First-principles data

| crystal | symmetry | case | theory | remark | formation energy [eV] |
|---|---|---|---|---|---|
| ordered Hf0.5Zr0.5O2 | Pc, monoclinic | neutral interstitial copper atom (Cu_{i}), 24-atom supercell, elemental reference states | PBE | doubtful: it includes the strain energy of another functional's geometry | 4.93 |
| ordered Na0.5Li0.5NbO3 | R3, rhombohedral | neutral sodium vacancy (V_{Na}), 40-atom supercell, elemental reference states | PBE | - | 4.39 |
| ordered MoSe0.75S1.25 | Cm, monoclinic | neutral selenium-on-molybdenum antisite defect (Se_{Mo}) (site 1 of 4), 24-atom supercell, elemental reference states | PBE+D3(BJ) | - | 5.78 |
| ordered Si0.5Ge0.5 | P1, triclinic | neutral germanium interstitial (Ge_{i}), Ge-rich case, periodic cell with 48 atoms | PBE | doubtful | 3.41 |
| C | R-3m, rhombohedral | neutral single vacancy (V_{C}) (site 2 of 2), 36-atom supercell, elemental reference states | r2SCAN | doubtful: it includes the strain energy of another functional's geometry | 8.01 |
| alpha-Al2O3 | R-3c | neutral Al vacancy, 40-atom cell, O-rich | MACE-MPA-0 (machine-learned potential) | - | 3.69 |
| Ge2Si3O10 | C2 | neutral Ge vacancy, 30-atom cell, from the pure elements | r2SCAN | doubtful: it includes the strain energy of another functional's geometry | 10.49 |
| ordered PbZr0.5Ti0.5O3 | P4mm, tetragonal | neutral zirconium-on-lead antisite defect (Zr_{Pb}) (site 2 of 2), 30-atom supercell, elemental reference states | LDA | doubtful: it includes the strain energy of another functional's geometry | -2.15 |
| ordered Cd0.5Hg0.25Zn0.25Se | P3m1, trigonal | neutral zinc vacancy (V_{Zn}), 32-atom supercell, elemental reference states | PBEsol+D3 | doubtful: it includes the strain energy of another functional's geometry | 2.95 |
| barium zirconium niobium oxide Ba2ZrNbO6 | P4/mmm, tetragonal | neutral barium vacancy (V_{Ba}), 30-atom supercell, elemental reference states | PW91 | doubtful: it includes the strain energy of another functional's geometry | 3.00 |
| GeN2OSi | P2_1, monoclinic | neutral oxygen vacancy (V_{O}), 30-atom supercell, elemental reference states | r2SCAN | doubtful: it includes the strain energy of another functional's geometry | 4.55 |
| Si2GeSn | P-6m2 | neutral Sn vacancy, 32-atom cell, from the pure elements | PBEsol | - | 1.49 |
| AsGaInN | P3m1, trigonal | neutral indium-on-gallium antisite defect (In_{Ga}) (next to 1 N), 32-atom supercell, elemental reference states | PBEsol | doubtful | 1.12 |
| AlB2-type B2Y | - | neutral boron vacancy (V_{B}), -1% biaxial (0001) strain, 36-atom supercell, Y-rich conditions | PET-OMat-S (machine-learned potential) | - | 1.50 |
| L12 Pd3Au | Pm-3m | neutral Pd vacancy, 32-atom cell, Au-rich | PBE | doubtful | 1.05 |
| strontium gallium hydride SrGa2H2 | P-3m1, trigonal | neutral gallium vacancy (V_{Ga}), 40-atom supercell, elemental reference states | PBEsol | doubtful | 2.29 |